{"formula": "(110)-oriented CsUAuSe₃ surface", "sg": "No. 63", "case": "8.0 Å film", "xc": "LDA", "work function [eV]": 4.02}
{"formula": "(100)-oriented CaMg₂Cu₄ surface", "sg": "No. 140", "case": "7.7 Å film", "xc": "HSE06", "work function [eV]": 3.83}
{"formula": "(100)-oriented Nb₂Te₃ surface", "sg": "No. 12", "case": "18.6 Å film", "xc": "PBEsol", "work function [eV]": 4.58}
{"formula": "CoCu2Al", "sg": "R3m", "case": "(11-20) surface, 6.5 Å film", "xc": "r²SCAN", "work function [eV]": 4.35}
{"formula": "Sc4AgZn5", "sg": "P4/mmm", "case": "(110) surface, 9.3 Å film", "xc": "HSEsol", "work function [eV]": 3.92}
{"formula": "TiTaMnIr", "sg": "F-43m", "case": "(110) surface, 8.7 Å film", "xc": "r²SCAN", "remark": "doubtful", "work function [eV]": 4.48}
{"formula": "(101)-oriented Ca₄SnP surface", "sg": "No. 123", "case": "8.2 Å film", "xc": "HSE06", "work function [eV]": 1.92}
{"formula": "(110)-oriented Zr₆N₅ surface", "sg": "No. 12", "case": "9.3 Å film", "xc": "r2SCAN+SOC", "work function [eV]": 3.35}
{"formula": "(110)-oriented VPd₂Cu surface", "sg": "No. 123", "case": "3.8 Å film", "xc": "LDA", "work function [eV]": 4.73}
{"formula": "Ge2SbSe3", "sg": "P21/m", "case": "sheet, 2 layers", "xc": "rMS-RPBEl", "work function [eV]": 4.87}
{"formula": "VCo5", "sg": "Cmmm", "case": "(010) surface, 10.5 Å film", "xc": "PBEsol+SOC", "remark": "doubtful", "work function [eV]": 4.62}
{"formula": "(110)-oriented Ti₂Co surface", "sg": "No. 139", "case": "10.4 Å film", "xc": "PBEsol", "work function [eV]": 4.05}
{"formula": "(110)-oriented CaZrIr₂ surface", "sg": "No. 123", "case": "9.1 Å film", "xc": "LDA", "work function [eV]": 3.52}
{"formula": "(110)-oriented Hf₂FeIn surface", "sg": "No. 123", "case": "4.3 Å film", "xc": "PBEsol", "work function [eV]": 4.13}
{"formula": "(100)-oriented BaCuAlSi₂ surface", "sg": "No. 119", "case": "6.5 Å film", "xc": "vdW-DF3-opt1", "work function [eV]": 3.76}
{"formula": "(100)-oriented GdMn₂Si₂ surface", "sg": "No. 139", "case": "7.7 Å film", "xc": "HSE06", "remark": "doubtful", "work function [eV]": 4.11}
{"formula": "CaTlSCl", "sg": "No. 160", "case": "nanosheet, 3 layers", "xc": "rev-vdW-DF2", "remark": "doubtful", "work function [eV]": 7.03}
{"formula": "(100)-oriented HfNb₄N₅ surface", "sg": "No. 87", "case": "3.5 Å film", "xc": "EV93", "work function [eV]": 2.87}
{"formula": "Nb3Ag2", "sg": "I4/mmm", "case": "(110) surface, 4.7 Å film", "xc": "HSE06", "work function [eV]": 4.29}
{"formula": "Sc4ZrPd5", "sg": "P4/mmm", "case": "(101) surface, 9.5 Å film", "xc": "rev-vdW-DF2", "work function [eV]": 3.71}
{"formula": "(100)-oriented Zr₂AuAl₂ surface", "sg": "No. 127", "case": "16.4 Å film", "xc": "r2SCAN+SOC", "work function [eV]": 3.79}
{"formula": "(001)-oriented TaW₆ surface", "sg": "No. 139", "case": "11.1 Å film", "xc": "LDA", "work function [eV]": 3.75}
{"formula": "(100)-oriented YPd₂Si surface", "sg": "No. 62", "case": "3.6 Å film", "xc": "PBEsol", "work function [eV]": 4.08}
{"formula": "Ba2PtCuZn6", "sg": "R-3m", "case": "(10-10) surface, 7.6 Å film", "xc": "r²SCAN", "work function [eV]": 2.91}